When Cs2ZnSn3Se8 (P212121) is measured, the band gap is 2.12 eV (orthorhombic). G0W0 from HSE06 predicts that cesium zinc tin selenide (Cs2ZnSn3Se8) in P2_12_12_1 (on the r2SCAN+rVV10 structure) has a calculated band gap of 2.66 eV. In the lab, Mg3Sb2 (P-3m1) shows a band gap of 0.82 eV (α, 298 K). TASK predicts that alpha-Mg3Sb2 (on the r2SCAN+rVV10 structure) has a calculated band gap of 1.33 eV. When As2O3 (P21/c) is measured, the formation enthalpy is -312.8 kcal/mol for As4O6 (monoclinic, 298 K). optB86b-vdW gives claudetite I (As2O3) an E_f of -1.28 eV atom⁻¹. vdW-DF3-opt2 gives BaZnF4 in Cmc21 a bulk modulus B of 59 GPa. r²SCAN predicts that MnPd in Pm-3m has an E_f of -0.53 eV atom⁻¹. HLE17 gives K3CdB5O10 in P2_1/c (on the r2SCAN structure) a calculated smallest valence-to-conduction band separation at the same k-point of 5.32 eV. Measurements on Zr3N4 (I-43d) find a band gap of 1.6 eV (cubic Th3P4 type, direct; spectroscopy combined with theory, soft X-ray spectroscopy). PBE0 gives cubic Zr3N4 (on the r2SCAN structure) a calculated band gap of 2.26 eV. PBE0 gives α-Mg3Bi2 in P-3m1 a calculated smallest valence-to-conduction band separation at the same k-point of 0.79 eV.